DFT results

LDA predicts that wurtzite GaN with 8.33% Sb on the cation sublattice (zero pressure, single Ga44Sb4N48 SQS realization, uniform (no nucleation or domain walls) switching through the layered hexagonal structure) (remark: not checked against measurements) has a ΔE(reversed − initial), same dopant site occupancy of 3.4 meV per formula unit and a ferroelectric polarization Ps along c, half of the total reversal 2P_s of 133.4 μC/cm2.
LDA predicts that wurtzite ZnO with Mg on 33.3% of the cation sites ((0001) film at -3% biaxial strain, one quasi-random Zn32Mg16O48 cell, uniform polarization reversal through the layered hexagonal structure) (remark: not checked against measurements) has a ΔE(reversed − initial), same dopant site occupancy of -0.1 meV per formula unit.
PBEsol predicts that Pca21-phase HfO2 doped with 6.25% Al and 3.12% Ce (cation-site basis) and containing 1.56% compensating O vacancies (O-site basis) (mechanically free, single SQS configuration Hf29Al2CeO63, uniform polarization flip, spacer layers turn polar and polar layers turn into spacers) (remark: not checked against measurements) has a ΔE(reversed − initial), same dopant site occupancy of 16.7 meV per formula unit and a ferroelectric polarization Ps along c, half of the total reversal 2P_s of 46.8 μC/cm2.
r2SCAN+rVV10 gives Hf0.5Zr0.5O2:Ge (Pca2₁, Ge on 6.25% of cation sites) ((001) thin film, in-plane biaxial strain +2%, one Hf15Zr15Ge2O64 quasirandom supercell, homogeneous ferroelectric switching with the path passing through the tetragonal polymorph) (remark: not checked against measurements; the tetragonal structure is distorted) a ΔE(reversed − initial), same dopant site occupancy of 7.3 meV per formula unit and a ferroelectric polarization Ps along c, half of the total reversal 2P_s of 36.0 μC/cm2.
r2SCAN+rVV10 predicts that ZrO2:Ti (Pca2₁, Ti on 6.25% of cation sites) ((001) layer under equibiaxial strain of +2%, one Zr30Ti2O64 special quasi-random cell, domain-wall-free switching with interchange of spacer and polar sublayers) (remark: not checked against measurements) has a ΔE(reversed − initial), same dopant site occupancy of 0.0 meV per formula unit and a ferroelectric polarization Ps along c, half of the total reversal 2P_s of 41.3 μC/cm2.
r2SCAN+rVV10 predicts that polar orthorhombic (Pca21) ZrO2 with Sn on 6.25% of the cation sites (stress-free, one quasi-random Zr30Sn2O64 cell, uniform polarization reversal with the polar and spacer layers swapping roles) (remark: not checked against measurements) has a ΔE(reversed − initial), same dopant site occupancy of 0.0 meV per formula unit and a ferroelectric polarization Ps along c, half of the total reversal 2P_s of 51.6 μC/cm2.
LDA gives polar Pca2₁ ZrO2 with cation-site fractions of 3.12% Ca and 6.25% Ta (mechanically free, single SQS configuration Zr29Ta2CaO64, uniform polarization flip, spacer layers turn polar and polar layers turn into spacers) (remark: not checked against measurements) a ΔE(reversed − initial), same dopant site occupancy of 0.3 meV per formula unit and a ferroelectric polarization Ps along c, half of the total reversal 2P_s of 56.6 μC/cm2.
PBEsol predicts that oxygen-deficient ferroelectric o-phase Hf0.75Zr0.25O2 (Pca2_1), uncompensated, O-site vacancy fraction 3.12% (zero stress, single Hf24Zr8O62 SQS, homogeneous polarization switching via the tetragonal phase) (remark: not checked against measurements) has a ΔE(reversed − initial), same dopant site occupancy of 0.5 meV per formula unit and a ferroelectric polarization Ps along c, half of the total reversal 2P_s of 55.8 μC/cm2.
LDA predicts that Pca21-phase HfO2 doped with 3.12% Al and 3.12% Sc (cation-site basis) and containing 1.56% compensating O vacancies (O-site basis) (mechanically free, single SQS configuration Hf30AlScO63, uniform polarization flip, spacer layers turn polar and polar layers turn into spacers) (remark: not checked against measurements) has a ΔE(reversed − initial), same dopant site occupancy of 9.6 meV per formula unit and a ferroelectric polarization Ps along c, half of the total reversal 2P_s of 52.9 μC/cm2.
r2SCAN predicts that Hf0.5Zr0.5O2:Ti (Pca2₁, Ti on 6.25% of cation sites) ((001) layer under equibiaxial strain of 0%, one Hf15Zr15Ti2O64 special quasi-random cell, domain-wall-free switching with interchange of spacer and polar sublayers) (remark: not checked against measurements) has a ΔE(reversed − initial), same dopant site occupancy of 0.0 meV per formula unit and a ferroelectric polarization Ps along c, half of the total reversal 2P_s of 50.2 μC/cm2.
r2SCAN+rVV10 gives polar Pca2₁ Hf0.5Zr0.5O2 with cation-site fractions of 12.5% Ga and 12.5% Ta (mechanically free, single SQS configuration Hf12Zr12Ga4Ta4O64, uniform polarization flip, spacer layers turn polar and polar layers turn into spacers) (remark: not checked against measurements) a ΔE(reversed − initial), same dopant site occupancy of 12.1 meV per formula unit and a ferroelectric polarization Ps along c, half of the total reversal 2P_s of 42.1 μC/cm2.
r2SCAN gives Pca21-phase Hf0.5Zr0.5O2 doped with 6.25% Y and 6.25% Sc (cation-site basis) and containing 3.12% compensating O vacancies (O-site basis) (zero stress, single Hf14Zr14Y2Sc2O62 SQS, homogeneous polarization switching via the tetragonal phase) (remark: not checked against measurements; the polar phase is strongly distorted) a ΔE(reversed − initial), same dopant site occupancy of 13.5 meV per formula unit and a ferroelectric polarization Ps along c, half of the total reversal 2P_s of 36.6 μC/cm2.